DFT results

Ba2ZnH6 in P-3m1, trigonal, (0001) in-plane biaxial strain of +2.4%, no out-of-plane cell relaxation by HSE06 -> calculated E_gap 2.38 eV
HgPb2Cl4 in C2/m by vdW-DF2 -> E_f -1.23 eV per atom
MgCd4S2Se3 in R3m, rhombohedral, [0001] axis strained uniaxially by -1.5% by r²SCAN -> lattice parameter a 4.251 Å, unit-cell edge length c 51.23 Å, density ρ 4.815 g/cm^3, mean nearest-neighbour (NN) spacing 2.567 Å, shortest bond length from Mg to its first coordination sphere 2.531 Å, distance from Mg to its farthest first-shell neighbor 2.560 Å
LuCuO2 in R-3m, rhombohedral, (10-10) in-plane biaxial strain of +2%, no out-of-plane cell relaxation by HSE06 -> calculated E_gap 3.62 eV
hexagonal ZrO in P-62m, hexagonal, +1.6% strain along the [1-100] axis, no transverse cell relaxation by PET-MAD-S 1.6 (machine-learned potential) -> lowest optical phonon frequency at Γ (imaginary shown as negative) 195.9 cm^-1
LiCuTe in F-43m by PBEsol -> lowest optical phonon frequency at Γ (imaginary shown as negative) 115.5 cm^-1, birefringence Δn (ne − no) 0.000
Ti2Ni2Pd in C2/m, monoclinic by HSE06 -> N(E) within ~0.4 eV of EF 0.527 states/eV per atom
Au2Ag2SnSb in R3m, rhombohedral by LDA -> N(E) within ~0.2 eV of EF 0.324 states/eV per atom